First-principles data

Q: What does r2SCAN give for double perovskite WNiBa$_{2}$O$_{6}$?
A: The magnetic moment is 0.0 μ_B/atom.

Task: estimate the r2SCAN result for WNaO$_{3}$ in #167.
Answer: D$_{calc}$ 7.34 g/cm^3, energy above the convex hull of competing phases 3 meV atom⁻¹, cohesive energy (E$_{coh}$) 5.80 eV per atom and electronic DOS g(E$_{F}$) 0.20 per eV per atom

Task: estimate the the study of a defect (r²SCAN, along one configuration coordinate) result for a $\mathrm{As_{Se}}$ center in K$_{2}$Se in #62.
Answer: width of the acceptor-related luminescence band at room temperature 0.40 eV and Huang-Rhys factor of the defect 33.4

Task: estimate the r2SCAN result for Ga$_{2}$Zn$_{7}$ in #162.
Answer: bulk modulus 79 GPa

Task: estimate the r2SCAN result for the (151) surface of ZrIr in Cmcm.
Answer: work function Φ 4.0 eV

Q: What does r²SCAN+rVV10 give for Bi$_{3}$SbS$_{6}$ in #26?
A: The magnetic moment is 0.0 μ_B/atom.

Q: What does r2SCAN give for Pt6Ag9F2 in P-31m?
A: The magnetic moment is 0.0 μ_B/atom.

Q: What does r2SCAN give for BeIn2O4 in Pnma?
A: The magnetic moment is 0.0 μ_B/atom.